* CO (#62): HSE06 calculated E<sub>g</sub>^dir 7.48 eV
* BaSrTiF<sub>6</sub> (#13): r2SCAN+U calculated E<sub>g</sub>^dir 1.75 eV
* GaAlTeSe2 (Cc): HSE06 calculated E<sub>g</sub>^dir 1.60 eV
* Ca2AlVO6 (P21): HSE06 calculated E<sub>g</sub>^dir 3.16 eV
* Be<sub>3</sub>P<sub>2</sub> (#206): r2SCANh calculated E<sub>g</sub>^dir 1.64 eV, mass per unit volume 2.24 g/cm³, decomposition energy ΔE<sub>d</sub> (compound minus competing phases) 29 meV per atom; vs observed: density 2.25 g/cm³ (cubic, anti-Mn2O3 type, 298 K)
* LaMnAsTe (Pmmn): HSE06 calculated E<sub>g</sub>^dir 0.85 eV, calculated E<sub>gap</sub> with SO coupling 0.68 eV
* Cu<sub>3</sub>O<sub>4</sub> (#4): r2SCAN+U calculated E<sub>g</sub>^dir 0.28 eV
* CaB<sub>2</sub>C<sub>2</sub> (#64): HSE06 calculated E<sub>g</sub>^dir 1.15 eV
* CrMoO<sub>4</sub> (#109): r2SCAN+U calculated E<sub>g</sub>^dir 1.29 eV
* Zn<sub>2</sub>V<sub>2</sub>O<sub>7</sub> (#2): HSE06 calculated E<sub>g</sub>^dir 3.80 eV
* CuFe3O6 (Ia-3): HSE06 calculated E<sub>g</sub>^dir 1.62 eV, mass per unit volume 5.34 g/cm³, decomposition energy ΔE<sub>d</sub> (compound minus competing phases) 104 meV per atom
* GaSb<sub>3</sub>O<sub>6</sub> (#2): r2SCAN calculated E<sub>g</sub>^dir 3.04 eV
* BaSrTc<sub>2</sub>O<sub>6</sub> (#194): HSE06 calculated E<sub>g</sub>^dir 3.04 eV, mass per unit volume 6.42 g/cm³, decomposition energy ΔE<sub>d</sub> (compound minus competing phases) 52 meV per atom
* InAl3O6 (Pna21): r2SCAN calculated E<sub>g</sub>^dir 4.22 eV
* NaFeSe<sub>2</sub> (#146): r2SCAN+rVV10 calculated E<sub>g</sub>^dir 1.09 eV
* Ca2MnAsO6 (Cc): HSE06 calculated E<sub>g</sub>^dir 2.46 eV
* Sr<sub>2</sub>YFe<sub>3</sub>O<sub>8</sub> (#123): HSE06 calculated E<sub>g</sub>^dir 2.73 eV, calculated E<sub>gap</sub> with SO coupling 2.34 eV
* ilmenite-type NaBiO<sub>3</sub>: HSE06 calculated E<sub>g</sub>^dir 2.73 eV, calculated E<sub>gap</sub> with SO coupling 2.66 eV; vs observed: band gap 2.62 eV
* ZrNbMoN<sub>5</sub> (#14): r2SCAN calculated E<sub>g</sub>^dir 1.61 eV
* BaZr2F10 (C2/c): HSE06 calculated E<sub>g</sub>^dir 8.30 eV
* zircon-type ZrSiO<sub>4</sub>: r2SCAN calculated E<sub>g</sub>^dir 5.44 eV
* BaAl<sub>2</sub>O<sub>3</sub>(TeO<sub>3</sub>) (#2): r2SCAN calculated E<sub>g</sub>^dir 3.19 eV
* BeCN<sub>2</sub> (#14): HSE06 calculated E<sub>g</sub>^dir 3.07 eV
* Ca<sub>2</sub>Sc<sub>2</sub>O<sub>5</sub> (#12): r2SCAN calculated E<sub>g</sub>^dir 4.30 eV
* Cs<sub>9</sub>(CN)<sub>2</sub>Cl<sub>7</sub> (#157): HSE06 calculated E<sub>g</sub>^dir 6.49 eV
* GeTcS<sub>3</sub> (#14): HSE06 calculated E<sub>g</sub>^dir 0.60 eV, calculated E<sub>gap</sub> with SO coupling 0.53 eV
* La2TiS5 (Pnma), no spin: r2SCAN+rVV10 calculated E<sub>g</sub>^dir 1.03 eV
* VO<sub>2</sub> (#63): r2SCAN+U calculated E<sub>g</sub>^dir 0.98 eV
* Ba<sub>2</sub>SrAl<sub>2</sub>N<sub>4</sub> (#14): r2SCAN calculated E<sub>g</sub>^dir 2.56 eV
* Fr<sub>2</sub>AgAlF<sub>6</sub> (#166): HSEsol calculated E<sub>g</sub>^dir 5.17 eV, mass per unit volume 6.59 g/cm³, decomposition energy ΔE<sub>d</sub> (compound minus competing phases) -28 meV per atom
* SrMn<sub>3</sub>S<sub>4</sub> (#152): r2SCAN calculated E<sub>g</sub>^dir 2.31 eV
* Cs3Ag2AuBi2 (C2/m): HSEsol calculated E<sub>g</sub>^dir 1.72 eV, calculated E<sub>gap</sub> with SO coupling 1.29 eV, mass per unit volume 6.85 g/cm³, decomposition energy ΔE<sub>d</sub> (compound minus competing phases) 3 meV per atom